Relaxed structures from a DFT study of these cases:
- a C vacancy with added 2 H near the interface of nitrided SiO2 on the polar faces of 4H-SiC
- a C vacancy near the interface of nitrided SiO2 on the polar faces of 4H-SiC

They can include metastable forms and reference structures, such as a clean host or a free molecule. Learned potentials proposed many of the starting structures, and made any amorphous part.

A periodic cell (C82H5N13O62Si122, charge -2), relaxed in HSE06:
284
Lattice="11.0972 0 0 -0.4268 11.089 0 -0.4669 -0.38 26.8402" pbc="T T T"
C 7.988 0.704 0.549
C 2.03 2.065 0.721
C 3.288 7.296 0.701
C 0.204 7.949 0.69
C 10.128 2.943 0.81
C 6.334 6.524 0.763
N 5.007 1.381 0.932
C 1.213 5.064 0.87
N 8.373 8.789 0.898
N 5.405 9.568 0.879
N 2.45 10.252 0.948
N 10.543 10.973 0.905
N 7.094 3.614 0.979
N 4.195 4.289 0.98
N 9.245 5.828 1.015
Si 9.73 1.135 1.326
Si 5.025 7.859 1.311
Si 1.991 8.554 1.349
Si 10.044 9.291 1.316
Si 7.103 10.007 1.276
Si 1.577 0.326 1.377
Si 6.68 1.908 1.367
Si 3.762 2.593 1.382
Si 0.765 3.338 1.439
Si 2.946 5.52 1.44
Si 8.045 7.081 1.423
Si 4.139 10.761 1.383
Si 8.773 4.141 1.451
Si 5.841 4.782 1.454
Si -0.164 6.254 1.482
C 9.68 1.136 3.215
C 6.711 1.86 3.245
C 4.992 7.777 3.209
C 1.99 8.499 3.232
C 10.125 9.242 3.214
C 7.129 10.032 3.19
C 1.577 0.382 3.251
C 3.713 2.595 3.262
C 0.746 3.339 3.293
C 8.829 4.092 3.306
C 5.855 4.833 3.309
C 2.883 5.567 3.295
C -0.124 6.291 3.32
C 7.977 7.061 3.288
C 4.142 10.736 3.255
Si 6.278 0.144 3.89
Si 3.287 0.873 3.902
Si 0.297 1.609 3.892
Si 8.406 2.355 3.902
Si 5.427 3.093 3.911
Si 2.454 3.832 3.922
Si 10.546 4.564 3.932
Si 7.555 5.333 3.937
Si 4.581 6.067 3.921
Si 1.589 6.786 3.916
Si 9.688 7.543 3.92
Si 6.697 8.303 3.878
Si 3.707 9.01 3.88
Si 0.721 9.742 3.886
Si 8.838 10.489 3.861
C 6.279 0.142 5.771
C 3.291 0.877 5.777
C 0.295 1.612 5.762
C 8.411 2.353 5.782
C 5.433 3.097 5.787
C 2.447 3.834 5.792
C 10.546 4.571 5.797
C 7.556 5.33 5.807
C 4.578 6.067 5.797
C 1.585 6.785 5.783
C 9.687 7.542 5.795
C 6.692 8.287 5.774
C 3.709 9.007 5.769
C 0.726 9.738 5.766
C 8.836 10.481 5.755
Si 1.583 0.374 6.402
Si 9.693 1.112 6.4
Si 6.706 1.86 6.423
Si 3.727 2.598 6.417
Si 0.734 3.334 6.409
Si 8.832 4.086 6.412
Si 5.849 4.828 6.432
Si 2.87 5.563 6.42
Si -0.127 6.305 6.414
Si 7.978 7.057 6.43
Si 4.987 7.793 6.433
Si 2.005 8.512 6.428
Si 10.123 9.264 6.426
Si 7.126 10.005 6.418
Si 4.138 10.733 6.423
C 1.58 0.381 8.242
C 9.693 1.106 8.267
C 6.708 1.868 8.3
C 3.736 2.604 8.28
C 0.734 3.339 8.275
C 8.825 4.092 8.274
C 5.846 4.829 8.311
C 2.875 5.556 8.286
C -0.137 6.306 8.279
C 7.98 7.054 8.312
C 4.984 7.788 8.314
C 1.999 8.489 8.28
C 10.128 9.267 8.308
C 7.125 10 8.3
C 4.149 10.739 8.28
Si -0.086 -0.092 8.949
Si 7.99 0.634 8.935
Si 4.995 1.358 8.945
Si 2.035 2.073 8.882
Si 10.096 2.838 8.861
Si 7.129 3.595 8.937
Si 1.16 5.092 8.887
Si 9.266 5.809 8.931
Si 6.265 6.562 8.948
Si 8.417 8.788 8.946
Si 4.14 4.323 8.951
Si 3.268 7.28 8.956
Si 0.306 8.019 8.953
Si 5.399 9.522 8.965
Si 2.421 10.23 9.015
C 2.054 2.099 10.727
C 10.086 2.841 10.706
C 1.156 5.099 10.746
C -0.047 -0.069 10.835
C 8.003 0.645 10.826
C 5.012 1.396 10.825
C 7.14 3.607 10.825
C 9.259 5.798 10.826
C 6.27 6.568 10.837
C 3.269 7.219 10.848
C 0.259 7.976 10.85
C 8.419 8.802 10.834
C 5.373 9.538 10.849
C 4.153 4.324 10.855
Si 0.738 3.322 11.139
Si 9.747 1.138 11.422
Si 6.702 1.873 11.432
Si 8.863 4.064 11.424
Si 7.991 7.067 11.424
Si 7.09 10.019 11.442
Si 1.798 0.376 11.537
Si 3.71 2.591 11.451
Si 5.864 4.836 11.464
Si 2.842 5.521 11.478
Si -0.132 6.264 11.477
Si 4.957 7.79 11.471
Si 1.966 8.426 11.542
Si 10.154 9.307 11.459
H 3.124 9.477 11.515
Si 3.959 10.808 11.518
H 1.455 9.909 11.588
C 0.734 3.32 12.866
C 9.732 1.177 13.322
C 6.689 1.89 13.31
C 8.902 4.055 13.342
C 8.001 7.067 13.292
C 7.116 10.02 13.337
C 3.689 2.609 13.376
C 5.905 4.84 13.382
C 2.822 5.491 13.424
C -0.135 6.243 13.437
C 4.961 7.731 13.399
C 10.126 9.317 13.382
C 4.156 10.726 13.44
C 1.955 8.426 13.451
C 1.582 0.44 13.6
Si 0.364 1.836 13.907
Si 8.415 2.361 13.903
Si 2.21 3.73 13.877
Si -0.373 4.38 13.88
Si 7.664 5.337 13.902
Si 9.685 7.587 13.938
Si 6.693 8.275 13.946
Si 3.677 8.987 13.936
Si 8.815 10.561 13.925
Si 6.26 0.165 13.955
Si 3.335 0.888 14.046
Si 5.422 3.132 13.971
Si 4.549 5.972 14.03
Si 1.558 6.704 14.099
Si 0.729 9.746 14.079
C 0.72 3.331 15.179
H 6.711 8.26 15.428
O 7.949 5.457 15.525
O 8.42 2.211 15.552
O 3.504 8.896 15.577
O 8.575 10.751 15.571
N 6.338 0.44 15.709
O 3.661 1.017 15.681
N 5.399 3.127 15.746
O 4.557 5.693 15.684
N 9.52 7.766 15.666
N 0.745 9.402 15.844
N 1.615 6.747 15.89
Si 7.958 0.777 16.172
Si 5.094 1.492 16.291
H 0.703 3.321 16.267
Si 2.132 8.397 16.272
Si 8.984 6.318 16.413
Si 5.013 4.509 16.707
O 10.331 5.428 16.738
Si -0.606 8.754 16.7
Si 0.59 6.236 17.188
O 6.109 5.183 17.717
O 8.214 6.777 17.736
O 7.977 0.89 17.762
O 3.922 3.944 17.825
O 0.009 7.659 17.75
O 2.575 8.386 17.817
O 9.78 9.678 17.836
O 4.961 1.555 17.921
Si 6.873 6.356 18.504
O 1.139 5.64 18.628
Si 4.01 2.601 18.731
O 5.96 7.683 18.689
O 0.278 0.662 18.825
O 2.535 1.974 18.937
Si 7.64 0.391 19.241
Si 10.014 10.475 19.206
Si 2.464 8.845 19.333
O 6.042 10.35 19.29
O 2.059 10.41 19.357
Si 1.73 0.738 19.54
Si 5.535 8.857 19.714
O 9.006 -0.246 19.784
O 7.434 5.826 19.923
Si 0.673 6.385 20.021
O 3.947 8.799 19.969
O 7.411 1.724 20.127
O 10.132 6.227 20.137
O 1.437 7.837 20.1
O 4.596 2.814 20.221
O -0.376 9.833 20.562
Si 8.794 5.52 20.738
O 8.914 3.89 20.839
O 1.435 0.88 21.145
O 6.214 8.485 21.127
Si 7.909 2.707 21.317
O 1.173 5.671 21.397
Si 5.117 2.622 21.729
Si 0.215 10.707 21.813
O 6.54 3.386 21.877
O 5.433 1.086 22.159
O 8.555 6.103 22.218
O 7.627 10.417 22.164
O 8.633 1.844 22.486
Si 6.615 9.215 22.489
O 10.535 0.093 22.758
O 3.992 3.13 22.756
O 1.26 9.946 22.792
Si 8.976 0.345 22.997
Si 1.279 5.787 22.996
O 5.335 9.829 23.25
O 7.332 8.148 23.419
Si 5.293 0.25 23.537
O 1.836 4.378 23.525
Si 7.725 6.599 23.487
O 2.32 6.929 23.455
O 6.394 5.701 23.683
O -0.105 6.114 23.75
O 3.735 0.225 23.876
Si 3.183 3.672 24.032
Si 2.036 10.378 24.153
O 8.628 0.026 24.562
O 4.575 7.325 24.651
O 6.154 0.875 24.775
O 4.189 4.694 24.773
Si 5.283 5.877 24.833
O 8.636 6.544 24.799
Si 2.982 7.535 24.789
O 2.558 9.068 24.912
O 1.512 0.155 25.117
O 2.642 2.549 25.06
Si 10.118 6.053 25.111
O -0.048 2.18 25.222
O 8.28 2.366 25.354
Si 7.611 0.868 25.523
O 9.966 4.474 25.473
Si 1.427 1.669 25.694
Si 9.735 2.916 25.843
O 2.55 6.731 26.131
O -0.302 7.147 26.132
O 6.092 5.899 26.216
H 0.787 4.692 26.622

A periodic cell (C82H5N13O62Si122, charge -1, net moment 1 μB), relaxed in HSE06:
284
Lattice="11.0972 0 0 -0.4268 11.089 0 -0.4669 -0.38 26.8402" pbc="T T T"
C 7.991 0.704 0.552
C 2.032 2.064 0.724
C 3.29 7.295 0.7
C 0.206 7.948 0.69
C 10.131 2.942 0.814
C 6.338 6.522 0.762
N 5.01 1.381 0.936
C 1.216 5.063 0.875
N 8.376 8.787 0.9
N 5.409 9.568 0.881
N 10.545 10.972 0.91
N 7.097 3.614 0.983
N 4.198 4.288 0.985
N 9.248 5.827 1.021
N 2.452 10.252 0.952
Si 9.732 1.135 1.324
Si 5.029 7.857 1.303
Si 1.993 8.553 1.344
Si 10.047 9.289 1.312
Si 7.107 10.007 1.271
Si 1.579 0.326 1.373
Si 6.684 1.908 1.364
Si 3.764 2.593 1.378
Si 0.767 3.336 1.439
Si 2.949 5.519 1.438
Si 8.048 7.079 1.421
Si 4.142 10.761 1.377
Si 8.776 4.14 1.45
Si 5.845 4.782 1.452
Si -0.161 6.252 1.481
C 9.684 1.135 3.219
C 6.715 1.862 3.245
C 4.996 7.775 3.207
C 1.992 8.498 3.232
C 10.127 9.24 3.216
C 7.134 10.03 3.189
C 1.58 0.382 3.253
C 3.717 2.596 3.264
C 0.748 3.338 3.299
C 8.832 4.091 3.31
C 5.858 4.832 3.312
C 2.886 5.565 3.298
C -0.122 6.289 3.324
C 7.98 7.06 3.29
C 4.147 10.736 3.254
Si 6.287 0.145 3.877
Si 3.29 0.874 3.893
Si 0.3 1.608 3.889
Si 8.411 2.355 3.901
Si 5.43 3.093 3.909
Si 2.456 3.831 3.921
Si 10.548 4.563 3.932
Si 7.558 5.332 3.936
Si 4.585 6.066 3.918
Si 1.591 6.783 3.909
Si 9.691 7.542 3.918
Si 6.7 8.302 3.874
Si 3.712 9.007 3.867
Si 0.722 9.741 3.878
Si 8.841 10.488 3.858
C 6.295 0.145 5.76
C 3.295 0.878 5.774
C 0.299 1.612 5.77
C 8.418 2.352 5.787
C 5.436 3.097 5.791
C 2.45 3.834 5.797
C 10.548 4.57 5.803
C 7.559 5.329 5.81
C 4.58 6.066 5.799
C 1.585 6.779 5.784
C 9.689 7.541 5.799
C 6.695 8.286 5.776
C 3.713 9.005 5.762
C 0.728 9.737 5.766
C 8.841 10.48 5.759
Si 1.582 0.378 6.383
Si 9.695 1.11 6.404
Si 6.713 1.862 6.42
Si 3.731 2.601 6.415
Si 0.737 3.336 6.412
Si 8.835 4.085 6.414
Si 5.852 4.827 6.431
Si 2.875 5.562 6.42
Si -0.128 6.303 6.415
Si 7.979 7.055 6.429
Si 4.992 7.79 6.426
Si 2.004 8.499 6.396
Si 10.122 9.262 6.424
Si 7.132 10.003 6.415
Si 4.165 10.739 6.376
C 4.177 10.746 8.235
C 1.59 0.376 8.251
C 9.701 1.101 8.278
C 6.712 1.866 8.303
C 3.737 2.607 8.285
C 0.736 3.336 8.284
C 8.827 4.09 8.279
C 5.847 4.828 8.314
C 2.875 5.561 8.294
C -0.136 6.306 8.285
C 7.979 7.053 8.316
C 4.985 7.788 8.314
C 1.995 8.483 8.269
C 10.126 9.265 8.314
C 7.127 10 8.303
Si 2.464 10.22 8.777
Si 7.993 0.633 8.941
Si 5 1.368 8.941
Si 2.041 2.083 8.893
Si 10.095 2.837 8.869
Si 7.13 3.596 8.941
Si 1.159 5.093 8.895
Si 9.263 5.806 8.937
Si -0.091 -0.102 8.961
Si 4.142 4.329 8.955
Si 6.266 6.559 8.952
Si 3.277 7.283 8.956
Si 0.291 8.016 8.959
Si 8.414 8.784 8.951
Si 5.408 9.514 8.96
H 2.768 10.143 10.24
C 2.045 2.109 10.739
C 10.082 2.839 10.713
C 7.996 0.643 10.832
C 5.008 1.395 10.827
C 7.133 3.607 10.83
C 1.151 5.111 10.754
C 9.246 5.792 10.832
C 6.259 6.569 10.842
C 8.408 8.799 10.84
C -0.052 -0.083 10.856
C 4.145 4.338 10.86
C 3.26 7.264 10.86
C 0.233 7.966 10.861
C 5.364 9.531 10.855
Si 0.728 3.336 11.148
Si 9.736 1.137 11.435
Si 6.697 1.876 11.438
Si 8.854 4.061 11.434
Si 7.981 7.063 11.433
H 1.7 9.878 11.392
Si 3.707 2.601 11.457
Si 5.859 4.837 11.474
Si 2.833 5.537 11.492
Si -0.151 6.256 11.489
Si 4.957 7.794 11.487
Si 10.132 9.296 11.476
Si 7.084 10.02 11.454
Si 3.997 10.805 11.544
Si 1.734 0.428 11.596
Si 1.92 8.386 11.578
C 0.726 3.322 12.874
C 9.725 1.174 13.332
C 6.68 1.888 13.314
C 7.992 7.064 13.299
C 7.106 10.017 13.344
C 3.682 2.607 13.378
C 8.895 4.051 13.351
C 5.899 4.838 13.388
C 2.816 5.496 13.432
C -0.143 6.242 13.447
C 4.956 7.729 13.409
C 10.114 9.313 13.394
C 4.145 10.718 13.448
C 1.946 8.436 13.453
C 1.575 0.431 13.596
Si 0.35 1.841 13.917
Si 8.404 2.359 13.915
Si 2.204 3.731 13.884
Si -0.383 4.379 13.893
Si 7.657 5.335 13.914
Si 3.672 8.981 13.949
Si 8.803 10.558 13.939
Si 6.255 0.164 13.966
Si 5.417 3.131 13.983
Si 4.545 5.968 14.044
Si 9.673 7.583 13.955
Si 6.688 8.271 13.959
Si 3.332 0.888 14.055
Si 1.549 6.702 14.115
Si 0.712 9.741 14.101
C 0.718 3.324 15.188
H 6.704 8.259 15.44
O 7.946 5.455 15.532
O 8.41 2.206 15.56
O 3.488 8.895 15.581
O 8.563 10.748 15.579
N 6.327 0.437 15.714
O 3.652 1.011 15.682
O 4.549 5.689 15.691
N 9.509 7.765 15.676
N 5.389 3.124 15.751
N 1.611 6.751 15.897
N 0.735 9.402 15.851
Si 7.947 0.774 16.189
Si 5.085 1.49 16.303
H 0.703 3.308 16.276
Si 2.124 8.398 16.294
Si 8.978 6.315 16.427
Si 5.008 4.507 16.722
O 10.331 5.427 16.734
Si -0.62 8.755 16.713
Si 0.586 6.234 17.2
O 6.109 5.183 17.72
O 8.211 6.773 17.747
O 7.962 0.886 17.773
O 3.917 3.941 17.832
O 0.006 7.66 17.753
O 2.572 8.391 17.831
O 9.771 9.68 17.843
O 4.95 1.552 17.927
Si 6.869 6.353 18.519
O 1.138 5.639 18.632
Si 4.005 2.6 18.746
O 5.957 7.68 18.698
O 0.281 0.656 18.827
O 2.531 1.974 18.947
Si 10.013 10.475 19.218
Si 7.634 0.388 19.258
O 6.04 10.345 19.302
Si 2.462 8.845 19.353
O 2.062 10.41 19.371
Si 1.727 0.737 19.553
Si 5.534 8.851 19.729
O 9.005 -0.244 19.792
O 7.433 5.817 19.932
Si 0.672 6.379 20.033
O 3.946 8.791 19.982
O 7.407 1.724 20.137
O 10.133 6.22 20.14
O 1.433 7.832 20.107
O 4.6 2.815 20.228
O -0.377 9.829 20.568
Si 8.795 5.516 20.748
O 8.915 3.887 20.851
O 6.215 8.476 21.139
O 1.428 0.878 21.155
Si 7.909 2.705 21.33
O 1.177 5.662 21.404
Si 5.119 2.621 21.738
Si 0.213 10.701 21.823
O 6.541 3.384 21.89
O 5.431 1.083 22.165
O 8.558 6.108 22.224
O 7.622 10.416 22.169
O 8.636 1.84 22.494
Si 6.614 9.212 22.499
O 10.534 0.082 22.768
O 3.99 3.128 22.761
O 1.262 9.94 22.798
Si 8.976 0.339 23.002
Si 1.284 5.782 23.003
O 5.333 9.825 23.258
O 7.334 8.15 23.433
Si 5.291 0.247 23.542
O 1.835 4.375 23.539
Si 7.726 6.6 23.493
O 2.328 6.924 23.458
O 6.394 5.702 23.685
O -0.101 6.116 23.753
O 3.733 0.223 23.885
Si 3.185 3.67 24.039
Si 2.036 10.373 24.159
O 8.628 0.023 24.568
O 4.578 7.323 24.671
O 6.152 0.874 24.782
O 4.192 4.691 24.782
Si 5.286 5.873 24.836
O 8.636 6.54 24.806
Si 2.985 7.532 24.792
O 2.557 9.063 24.921
O 1.513 0.149 25.126
O 2.646 2.546 25.069
Si 10.12 6.052 25.111
O -0.047 2.177 25.226
O 8.28 2.367 25.361
Si 7.61 0.868 25.522
O 9.972 4.474 25.481
Si 1.429 1.665 25.692
Si 9.738 2.916 25.842
O 2.545 6.725 26.134
O -0.3 7.145 26.136
O 6.101 5.889 26.22
H 0.788 4.689 26.626

A periodic cell (C82H5N13O62Si122, charge -1, net moment 1 μB), relaxed in HSE06:
284
Lattice="11.0972 0 0 -0.4268 11.089 0 -0.4669 -0.38 26.8402" pbc="T T T"
C 7.994 0.709 0.551
C 2.036 2.07 0.723
C 3.294 7.301 0.702
C 0.21 7.954 0.691
C 10.135 2.948 0.812
C 6.341 6.528 0.762
N 5.013 1.387 0.937
C 1.22 5.069 0.876
N 8.381 8.794 0.901
N 5.412 9.574 0.882
N 10.55 10.978 0.909
N 7.101 3.619 0.982
N 4.2 4.295 0.986
N 9.254 5.834 1.02
N 2.456 10.257 0.953
Si 9.736 1.141 1.323
Si 5.032 7.864 1.306
Si 1.998 8.559 1.347
Si 10.052 9.296 1.313
Si 7.11 10.014 1.272
Si 1.583 0.331 1.375
Si 6.688 1.913 1.363
Si 3.767 2.599 1.379
Si 0.771 3.343 1.438
Si 8.781 4.147 1.449
Si 2.951 5.526 1.441
Si 8.052 7.086 1.42
Si 4.145 10.767 1.381
Si 5.848 4.788 1.452
Si -0.155 6.26 1.484
C 9.688 1.142 3.217
C 6.718 1.867 3.245
C 4.998 7.783 3.21
C 1.998 8.506 3.236
C 10.133 9.247 3.217
C 7.137 10.037 3.19
C 1.584 0.388 3.255
C 3.719 2.601 3.265
C 0.752 3.344 3.297
C 8.837 4.098 3.308
C 5.862 4.839 3.311
C 2.888 5.574 3.302
C -0.114 6.298 3.327
C 7.984 7.067 3.288
C 4.149 10.742 3.257
Si 6.287 0.151 3.882
Si 3.293 0.879 3.899
Si 0.305 1.615 3.89
Si 8.414 2.362 3.897
Si 5.433 3.099 3.906
Si 2.459 3.839 3.921
Si 10.554 4.571 3.932
Si 7.562 5.338 3.933
Si 4.588 6.073 3.918
Si 1.597 6.797 3.921
Si 9.695 7.548 3.918
Si 6.704 8.308 3.872
Si 3.715 9.015 3.876
Si 0.729 9.747 3.885
Si 8.846 10.495 3.855
C 6.292 0.149 5.767
C 3.298 0.884 5.78
C 0.304 1.619 5.768
C 8.42 2.361 5.781
C 5.439 3.102 5.788
C 2.453 3.843 5.796
C 10.554 4.58 5.803
C 7.562 5.335 5.806
C 4.585 6.072 5.797
C 1.594 6.802 5.8
C 9.694 7.547 5.797
C 6.7 8.291 5.773
C 3.718 9.013 5.773
C 0.735 9.745 5.774
C 8.846 10.487 5.753
Si 1.59 0.381 6.398
Si 9.698 1.119 6.392
Si 6.715 1.868 6.413
Si 3.732 2.607 6.412
Si 0.74 3.342 6.408
Si 8.839 4.093 6.408
Si 5.856 4.832 6.426
Si 2.879 5.571 6.42
Si -0.119 6.315 6.416
Si 7.984 7.061 6.424
Si 4.996 7.794 6.425
Si 2.018 8.529 6.44
Si 10.129 9.268 6.42
Si 7.137 10.009 6.406
Si 4.154 10.741 6.405
C 1.585 0.388 8.253
C 9.696 1.112 8.264
C 6.717 1.875 8.295
C 3.737 2.61 8.282
C 0.738 3.347 8.283
C 8.832 4.1 8.274
C 5.851 4.83 8.309
C 2.88 5.567 8.291
C -0.126 6.32 8.287
C 7.986 7.055 8.311
C 4.992 7.787 8.311
C 2.018 8.525 8.325
C 10.133 9.27 8.309
C 7.139 10.002 8.291
C 4.176 10.749 8.267
Si -0.099 -0.089 8.935
Si 7.992 0.638 8.926
Si 5.008 1.372 8.928
Si 2.035 2.083 8.88
Si 10.096 2.844 8.859
Si 7.136 3.601 8.931
Si 4.145 4.329 8.947
Si 1.166 5.101 8.888
Si 9.274 5.814 8.93
Si 6.273 6.558 8.943
Si 8.424 8.784 8.939
Si 5.425 9.513 8.939
Si 3.281 7.286 8.964
Si 0.314 8.033 8.96
Si 2.468 10.292 8.993
C 2.042 2.073 10.735
C 10.079 2.84 10.705
C 1.159 5.098 10.749
C -0.115 -0.075 10.829
C 7.985 0.641 10.819
C 5.002 1.378 10.813
C 7.138 3.602 10.821
C 9.263 5.798 10.828
C 6.272 6.551 10.835
C 8.422 8.787 10.83
C 5.417 9.498 10.828
C 4.149 4.311 10.852
C 3.275 7.214 10.861
C 0.27 7.99 10.863
Si 0.728 3.325 11.139
Si 9.705 1.147 11.422
Si 6.694 1.873 11.426
Si 3.704 2.581 11.448
Si 8.86 4.064 11.426
Si 7.989 7.055 11.426
H 3.079 9.504 11.421
Si 7.112 10.006 11.437
Si 4.079 10.736 11.434
Si 1.609 0.394 11.53
Si 5.862 4.824 11.467
Si 2.844 5.509 11.486
Si -0.13 6.261 11.486
Si 4.972 7.763 11.476
Si 10.133 9.292 11.466
H 1.54 9.976 11.48
Si 1.968 8.386 11.581
C 0.725 3.317 12.865
C 9.717 1.172 13.322
C 6.676 1.885 13.298
C 8.895 4.048 13.344
C 7.995 7.06 13.293
C 7.104 10.012 13.327
C 3.681 2.603 13.363
C 5.9 4.831 13.382
C 2.818 5.484 13.43
C -0.139 6.238 13.443
C 4.959 7.722 13.402
C 10.112 9.311 13.383
C 4.129 10.712 13.367
C 1.569 0.427 13.547
C 1.947 8.422 13.453
Si 6.243 0.16 13.931
Si 0.346 1.836 13.902
Si 8.398 2.356 13.907
Si 2.203 3.722 13.877
Si -0.383 4.374 13.885
Si 7.659 5.332 13.908
Si 9.675 7.58 13.947
Si 6.69 8.268 13.95
Si 3.673 8.978 13.931
Si 8.798 10.555 13.928
Si 3.326 0.881 14.007
Si 5.412 3.125 13.972
Si 4.546 5.961 14.039
Si 1.553 6.694 14.113
Si 0.714 9.734 14.081
C 0.716 3.312 15.179
H 6.709 8.262 15.431
O 8.388 2.197 15.55
O 7.951 5.453 15.526
O 3.641 0.983 15.636
O 3.493 8.916 15.565
O 8.55 10.742 15.567
N 6.304 0.421 15.681
N 5.374 3.111 15.74
O 4.554 5.683 15.687
N 9.511 7.767 15.667
N 0.736 9.408 15.834
N 1.618 6.756 15.892
Si 7.923 0.761 16.169
Si 5.061 1.473 16.277
H 0.698 3.293 16.266
Si 2.129 8.408 16.279
Si 8.98 6.317 16.421
Si 5.009 4.498 16.715
O 10.336 5.432 16.727
Si -0.616 8.759 16.701
Si 0.591 6.24 17.195
O 6.112 5.173 17.712
O 8.207 6.775 17.738
O 0.009 7.666 17.742
O 7.927 0.872 17.753
O 3.919 3.934 17.826
O 2.574 8.401 17.816
O 9.776 9.686 17.829
O 4.918 1.529 17.899
Si 6.867 6.349 18.512
O 1.14 5.644 18.627
Si 3.995 2.587 18.732
O 5.949 7.671 18.695
O 0.268 0.663 18.824
O 2.515 1.979 18.934
Si 7.619 0.381 19.245
Si 10.006 10.476 19.209
Si 2.455 8.849 19.34
O 6.025 10.339 19.296
O 2.051 10.414 19.357
Si 1.717 0.74 19.546
Si 5.524 8.845 19.724
O 8.992 -0.252 19.77
O 7.434 5.817 19.925
Si 0.67 6.381 20.028
O 3.936 8.789 19.975
O 7.403 1.72 20.121
O 10.131 6.218 20.132
O 1.424 7.838 20.093
O 4.597 2.789 20.213
O -0.385 9.835 20.563
Si 8.794 5.511 20.742
O 8.912 3.882 20.835
O 1.426 0.88 21.148
O 6.205 8.475 21.135
Si 7.903 2.702 21.314
O 1.177 5.67 21.4
Si 5.114 2.615 21.727
Si 0.209 10.705 21.818
O 6.534 3.386 21.867
O 5.435 1.083 22.164
O 8.56 6.098 22.22
O 7.626 10.411 22.157
O 8.624 1.838 22.483
Si 6.615 9.21 22.493
O 3.987 3.13 22.747
O 10.53 0.092 22.762
O 1.257 9.944 22.794
Si 8.97 0.341 22.994
Si 1.285 5.786 23.001
O 5.34 9.828 23.26
O 7.339 8.146 23.42
Si 5.293 0.248 23.542
O 1.836 4.377 23.531
Si 7.73 6.596 23.489
O 2.33 6.926 23.456
O 6.399 5.699 23.685
O -0.099 6.12 23.752
O 3.734 0.222 23.877
Si 3.186 3.671 24.03
Si 2.035 10.375 24.154
O 8.622 0.024 24.559
O 4.58 7.324 24.662
O 6.15 0.879 24.782
O 4.194 4.691 24.772
Si 5.288 5.874 24.833
O 8.64 6.543 24.802
Si 2.987 7.534 24.79
O 2.557 9.066 24.915
O 1.515 0.153 25.124
O 2.649 2.548 25.062
Si 10.123 6.057 25.112
O -0.043 2.181 25.224
O 8.285 2.368 25.356
Si 7.611 0.871 25.52
O 9.975 4.478 25.479
Si 1.432 1.669 25.691
Si 9.741 2.919 25.84
O 2.552 6.731 26.135
O -0.297 7.149 26.136
O 6.099 5.894 26.219
H 0.793 4.698 26.627
